With GGA-PBEsol, we obtain for the point defect O$_{N}$ in IN$_2$Sr$_2$ (C2/c) (substituted fraction x = 1/12) a density of states within about 0.4 eV of the Fermi level of 0.364 states/eV per atom.
Calculations on Zr2AgS4 (I41/amd) with HSE yield a density of states within about 0.4 eV of the Fermi level of 0.340 states/eV per atom.
Calculations on BCo$_6$Ge$_2$ (P$\bar{6}$2m) with r²SCAN yield a density of states within about 0.4 eV of the Fermi level of 0.811 states/eV per atom, a spin polarisation near the Fermi level of -71.24 % and a largest spin moment on one atom of 1.349 μB.
With GGA-PBEsol, we obtain for the point defect Ca$_{Ta}$ in rock-salt tantalum carbide (substituted fraction x = 1/27) a density of states within about 0.4 eV of the Fermi level of 0.295 states/eV per atom.